We ran PBE+U linear response on NiF3 (R-3, rhombohedral) (transition: Curie) and found that its Curie-Weiss temperature from linear response is 80 K, its energy width of the spin-wave dispersion from a linear-response (LR) calculation is 416 meV and its Dsw (linear response) is 242 meV Å².
We ran r2SCAN linear response on FeRbSBr2 (Pbcm, orthorhombic) (transition: Néel) and found that its Curie-Weiss temperature from linear response is -1321 K, its energy width of the spin-wave dispersion from a linear-response (LR) calculation is 162 meV and its spin-wave velocity (linear response) is 83.3 km/s.
When Mn3O2F2 (C2/m, monoclinic) (transition: Néel) is calculated with r2SCAN linear response, the Curie-Weiss temperature from linear response is -869 K.
We ran r2SCAN linear response on Mn4KSb3 (P4/mmm, tetragonal) (transition: Néel) and found that its Curie-Weiss temperature from linear response is -1682 K and its energy width of the spin-wave dispersion from a linear-response (LR) calculation is 95 meV.
We ran PBE linear response on half-Heusler NiMnAs (transition: Curie) and found that its Curie-Weiss temperature from linear response is 1263 K.
We ran r2SCAN linear response on Co8N (Fm-3m, cubic) (transition: Curie) and found that its Curie-Weiss temperature from linear response is 1930 K and its energy width of the spin-wave dispersion from a linear-response (LR) calculation is 940 meV.
When CaMnPF (P4/nmm) (transition: Néel) is calculated with PBE+U linear response, the Curie-Weiss temperature from linear response is -2422 K and the energy width of the spin-wave dispersion from a linear-response (LR) calculation is 110 meV.
When TcVPb2O6 (P4/nbm, tetragonal) is calculated with r2SCAN linear response, the Curie-Weiss temperature from linear response is -755 K and the T_N^MFA (linear response) is 1011 K.
We ran PBE linear response on L10 PdNi (P4/mmm, tetragonal) (transition: Curie) and found that its Curie-Weiss temperature from linear response is 412 K, its energy width of the spin-wave dispersion from a linear-response (LR) calculation is 953 meV and its Dsw (linear response) is 849 meV Å².
We ran PBE linear response on Fe7P (Im-3m, cubic) (transition: Curie) and found that its Curie-Weiss temperature from linear response is 985 K.
When CuPbO2 (Imma, orthorhombic) (transition: Néel) is calculated with r2SCAN linear response, the Curie-Weiss temperature from linear response is -216 K, the energy width of the spin-wave dispersion from a linear-response (LR) calculation is 186 meV and the spin-wave velocity (linear response) is 67.1 km/s.
When MnNiK2Cl6 (P4/m, tetragonal) (transition: Néel) is calculated with PBE+U linear response, the Curie-Weiss temperature from linear response is -155 K, the energy width of the spin-wave dispersion from a linear-response (LR) calculation is 79 meV and the spin-wave velocity (linear response) is 9.3 km/s.
We ran PBE+U linear response on FeAuF6 (Fm-3m) (transition: Curie) and found that its Curie-Weiss temperature from linear response is -506 K, its energy width of the spin-wave dispersion from a linear-response (LR) calculation is 329 meV and its Dsw (linear response) is 1016 meV Å².
When Mn3Rb2S4 (P1, triclinic) (transition: Curie) is calculated with r2SCAN linear response, the Curie-Weiss temperature from linear response is -1765 K.
When NiCuNaF6 (R3, rhombohedral) (transition: Curie) is calculated with PBE+U linear response, the Curie-Weiss temperature from linear response is -763 K and the energy width of the spin-wave dispersion from a linear-response (LR) calculation is 242 meV.
When PdMnK2Cl6 (P4/m, tetragonal) (transition: Néel) is calculated with r2SCAN linear response, the Curie-Weiss temperature from linear response is -248 K, the energy width of the spin-wave dispersion from a linear-response (LR) calculation is 309 meV and the spin-wave velocity (linear response) is 24.4 km/s.
We ran PBE+U linear response on CoTlBr3 (R-3c, rhombohedral) (transition: Néel) and found that its Curie-Weiss temperature from linear response is -280 K, its energy width of the spin-wave dispersion from a linear-response (LR) calculation is 46 meV and its spin-wave velocity (linear response) is 20.9 km/s.
We ran r2SCAN linear response on CoCuSr2O4 (Pmmm, orthorhombic) and found that its Curie-Weiss temperature from linear response is -185 K.
We ran r2SCAN linear response on Mn4SiTe2 (P4/nmm, tetragonal) (transition: Néel) and found that its Curie-Weiss temperature from linear response is -2453 K.
We ran PBE linear response on Co2Fe2Ge (R-3m, rhombohedral) (transition: Curie) and found that its Curie-Weiss temperature from linear response is 1535 K and its energy width of the spin-wave dispersion from a linear-response (LR) calculation is 907 meV.
We ran r2SCAN linear response on ordered FeSe0.5S0.5 (P4mm, tetragonal) (transition: Néel) and found that its Curie-Weiss temperature from linear response is -1262 K, its energy width of the spin-wave dispersion from a linear-response (LR) calculation is 266 meV and its spin-wave velocity (linear response) is 98.9 km/s.
We ran PBE linear response on Mn2TiGe2 (I4/mmm, tetragonal) (transition: Curie) and found that its Curie-Weiss temperature from linear response is 522 K and its energy width of the spin-wave dispersion from a linear-response (LR) calculation is 202 meV.
When Pd2RbCsF6 (Fm-3m, cubic) (transition: Néel) is calculated with r2SCAN linear response, the Curie-Weiss temperature from linear response is -1003 K, the energy width of the spin-wave dispersion from a linear-response (LR) calculation is 366 meV and the spin-wave velocity (linear response) is 138.9 km/s.
We ran PBE+U linear response on perovskite KNiF3 (Pm-3m) (transition: Néel) and found that its Curie-Weiss temperature from linear response is -281 K, its energy width of the spin-wave dispersion from a linear-response (LR) calculation is 72 meV and its spin-wave velocity (linear response) is 25.4 km/s. Experiment gives KNiF3 (Pm-3m) a Curie-Weiss temperature of -851 K (fit above 650 K).